Computed values

1. FeCoGaSi [No. 216]: r2SCAN ratio of absorption cross-section to particle volume for a small sphere suspended in water at wavelengths of 400 to 700 nm 17 μm²/μm³, ratio of absorption cross-section to particle volume for a small sphere suspended in water at wavelengths of 700 to 1350 nm 4.8 μm²/μm³
2. NaCl-type terbium monoselenide: r2SCAN ratio of absorption cross-section to particle volume for a small sphere suspended in water at wavelengths of 400 to 700 nm 56 μm²/μm³, ratio of absorption cross-section to particle volume for a small sphere suspended in water at wavelengths of 700 to 1350 nm 3.5 μm²/μm³
3. Y2Ga2Te [No. 166]: r2SCAN ratio of absorption cross-section to particle volume for a small sphere suspended in water at wavelengths of 400 to 700 nm 14 μm²/μm³, ratio of absorption cross-section to particle volume for a small sphere suspended in water at wavelengths of 700 to 1350 nm 4.7 μm²/μm³
4. K2Mg5In3 [No. 139]: r2SCAN ratio of absorption cross-section to particle volume for a small sphere suspended in water at wavelengths of 400 to 700 nm 11 μm²/μm³, ratio of absorption cross-section to particle volume for a small sphere suspended in water at wavelengths of 700 to 1350 nm 4.4 μm²/μm³
5. ScIrAl2 [No. 63]: r2SCAN ratio of absorption cross-section to particle volume for a small sphere suspended in water at wavelengths of 400 to 700 nm 18 μm²/μm³, ratio of absorption cross-section to particle volume for a small sphere suspended in water at wavelengths of 700 to 1350 nm 5.4 μm²/μm³
6. NbNi8RhAl2 [P4/mmm]: r2SCAN ratio of absorption cross-section to particle volume for a small sphere suspended in water at wavelengths of 400 to 700 nm 12 μm²/μm³, ratio of absorption cross-section to particle volume for a small sphere suspended in water at wavelengths of 700 to 1350 nm 2.4 μm²/μm³
7. Ni2PdSn [No. 225]: r2SCAN ratio of absorption cross-section to particle volume for a small sphere suspended in water at wavelengths of 400 to 700 nm 23 μm²/μm³, ratio of absorption cross-section to particle volume for a small sphere suspended in water at wavelengths of 700 to 1350 nm 6.3 μm²/μm³
8. Mg2BiS [No. 166]: r2SCAN ratio of absorption cross-section to particle volume for a small sphere suspended in water at wavelengths of 400 to 700 nm 26 μm²/μm³, ratio of absorption cross-section to particle volume for a small sphere suspended in water at wavelengths of 700 to 1350 nm 8.6 μm²/μm³
9. Tb2CdGe2 [P4/mbm]: r2SCAN ratio of absorption cross-section to particle volume for a small sphere suspended in water at wavelengths of 400 to 700 nm 11 μm²/μm³, ratio of absorption cross-section to particle volume for a small sphere suspended in water at wavelengths of 700 to 1350 nm 4.9 μm²/μm³
10. In [R-3m]: r2SCAN ratio of absorption cross-section to particle volume for a small sphere suspended in water at wavelengths of 400 to 700 nm 3.1 μm²/μm³, ratio of absorption cross-section to particle volume for a small sphere suspended in water at wavelengths of 700 to 1350 nm 0.79 μm²/μm³
11. Sr2Cu3AuGe4 [P-4m2]: r2SCAN ratio of absorption cross-section to particle volume for a small sphere suspended in water at wavelengths of 400 to 700 nm 28 μm²/μm³, ratio of absorption cross-section to particle volume for a small sphere suspended in water at wavelengths of 700 to 1350 nm 4.8 μm²/μm³
12. Sc3PdGa5 [No. 189]: r2SCAN ratio of absorption cross-section to particle volume for a small sphere suspended in water at wavelengths of 400 to 700 nm 11 μm²/μm³, ratio of absorption cross-section to particle volume for a small sphere suspended in water at wavelengths of 700 to 1350 nm 4.1 μm²/μm³
13. La2Ag4Zn3Al [No. 115]: r2SCAN ratio of absorption cross-section to particle volume for a small sphere suspended in water at wavelengths of 400 to 700 nm 32 μm²/μm³, ratio of absorption cross-section to particle volume for a small sphere suspended in water at wavelengths of 700 to 1350 nm 4.3 μm²/μm³
14. Au2HfIn [No. 123]: r2SCAN ratio of absorption cross-section to particle volume for a small sphere suspended in water at wavelengths of 400 to 700 nm 15 μm²/μm³, ratio of absorption cross-section to particle volume for a small sphere suspended in water at wavelengths of 700 to 1350 nm 5.0 μm²/μm³
15. CoNi2Rh [I4/mmm]: r2SCAN ratio of absorption cross-section to particle volume for a small sphere suspended in water at wavelengths of 400 to 700 nm 10 μm²/μm³, ratio of absorption cross-section to particle volume for a small sphere suspended in water at wavelengths of 700 to 1350 nm 3.4 μm²/μm³
16. Zr6CuSn2 [No. 189]: r2SCAN ratio of absorption cross-section to particle volume for a small sphere suspended in water at wavelengths of 400 to 700 nm 16 μm²/μm³, ratio of absorption cross-section to particle volume for a small sphere suspended in water at wavelengths of 700 to 1350 nm 5.3 μm²/μm³
17. Ir3ZnIn2 [No. 123]: r2SCAN ratio of absorption cross-section to particle volume for a small sphere suspended in water at wavelengths of 400 to 700 nm 16 μm²/μm³, ratio of absorption cross-section to particle volume for a small sphere suspended in water at wavelengths of 700 to 1350 nm 6.4 μm²/μm³
18. TmCuSi [No. 194]: r2SCAN ratio of absorption cross-section to particle volume for a small sphere suspended in water at wavelengths of 400 to 700 nm 24 μm²/μm³, ratio of absorption cross-section to particle volume for a small sphere suspended in water at wavelengths of 700 to 1350 nm 4.0 μm²/μm³
19. LaCu4Al6 [P-6m2]: r2SCAN ratio of absorption cross-section to particle volume for a small sphere suspended in water at wavelengths of 400 to 700 nm 11 μm²/μm³, ratio of absorption cross-section to particle volume for a small sphere suspended in water at wavelengths of 700 to 1350 nm 3.3 μm²/μm³
20. SrAg2Sn2 [I4/mmm]: r2SCAN ratio of absorption cross-section to particle volume for a small sphere suspended in water at wavelengths of 400 to 700 nm 16 μm²/μm³, ratio of absorption cross-section to particle volume for a small sphere suspended in water at wavelengths of 700 to 1350 nm 12 μm²/μm³
21. K3Ag2MgF9 [No. 123]: r2SCAN ratio of absorption cross-section to particle volume for a small sphere suspended in water at wavelengths of 400 to 700 nm 7.7 μm²/μm³, ratio of absorption cross-section to particle volume for a small sphere suspended in water at wavelengths of 700 to 1350 nm 45 μm²/μm³
22. Ca3NiGa3Ge2 [No. 189]: r2SCAN ratio of absorption cross-section to particle volume for a small sphere suspended in water at wavelengths of 400 to 700 nm 15 μm²/μm³, ratio of absorption cross-section to particle volume for a small sphere suspended in water at wavelengths of 700 to 1350 nm 4.4 μm²/μm³
23. Hf3C2 [No. 70]: r2SCAN ratio of absorption cross-section to particle volume for a small sphere suspended in water at wavelengths of 400 to 700 nm 17 μm²/μm³, ratio of absorption cross-section to particle volume for a small sphere suspended in water at wavelengths of 700 to 1350 nm 6.7 μm²/μm³
24. La2NiAuN [No. 123]: r2SCAN ratio of absorption cross-section to particle volume for a small sphere suspended in water at wavelengths of 400 to 700 nm 28 μm²/μm³, ratio of absorption cross-section to particle volume for a small sphere suspended in water at wavelengths of 700 to 1350 nm 8.2 μm²/μm³